Calculated properties

Within a mean-field microkinetic model on r2SCAN+rVV10//rev-vdW-DF2 (worse than guessing on published processes), thermal ALD of NiSi2 on Si-terminated NiSi2(111) using Ni(iPr-dad)2 followed by SiH3CH3 (doses: 10 Pa for 2 s then 100 Pa for 10 s, with 5 s purges, iPr-dad: 1,4-diisopropyl-1,4-diazabutadiene) (remark: this model missed its lab check; growth from the precursor alone may be false; the model has no sink for the precursor's carbon, so any that stays limits growth; saturation is unsure, as dense layers rebuild the surface; no growth of NiSi2, with solid SiC favoured; that may be false, as this functional puts deposition too far uphill) is found to have a net Ni atom uptake per ALD cycle at 100 °C of 0.00 atoms/nm², a net Si atom uptake per ALD cycle at 100 °C of 0.00 atoms/nm², a net Ni atom uptake per ALD cycle at 200 °C of 0.00 atoms/nm², a net Si atom uptake per ALD cycle at 200 °C of 0.00 atoms/nm², a net Ni atom uptake per ALD cycle at 300 °C of 0.00 atoms/nm² and a net Si atom uptake per ALD cycle at 300 °C of 0.00 atoms/nm².